Calculated properties

At the GGA-PBEsol level, monoclinic LiMnSeTe (Cm) (uniaxial strain ∥ [100]: +3%) shows a largest Se–ligand distance in the first coordination shell of 2.525 Å and an average strain perpendicular to the loading direction of -1.095 %.

At the rev-vdW-DF2 level, Mo4SSe7 (Pm) (+1.5% biaxial strain in the (001) plane) shows a largest Se–ligand distance in the first coordination shell of 2.560 Å and an εzz (z normal to the (001) plane) of -0.729 %.

At the GGA-PBE level, orthorhombic CdSSeZn (Pmm2) shows a largest Se–ligand distance in the first coordination shell of 2.653 Å.

At the GGA-PBEsol level, TiSe (Pnma) (+2.4% uniaxial strain along [100]) shows a largest Se–ligand distance in the first coordination shell of 2.701 Å and an average strain perpendicular to the loading direction of -0.985 %.

At the GGA-PBE level, orthorhombic MgMn2Se3 (Cmcm) (ε_biax = +3% in the (001) plane) shows a largest Se–ligand distance in the first coordination shell of 2.796 Å and an εzz (z normal to the (001) plane) of -1.803 %.

At the r²SCAN level, orthorhombic GeSc2SeTe3 (Imm2) (P = 1 GPa) shows a largest Se–ligand distance in the first coordination shell of 2.890 Å and a volume strain εV of -2.262 %.

According to GGA-PBEsol, monoclinic Pb6S5Se (C2/m) (P = 2 GPa) has a largest Se–ligand distance in the first coordination shell of 2.992 Å and a volume strain εV of -3.091 %.

According to PBE+D3(BJ), monoclinic SSe3Sn2 (C2/m) (ε_biax = -1% in the (100) plane) has a largest Se–ligand distance in the first coordination shell of 2.719 Å and an εzz (z normal to the (100) plane) of 1.032 %.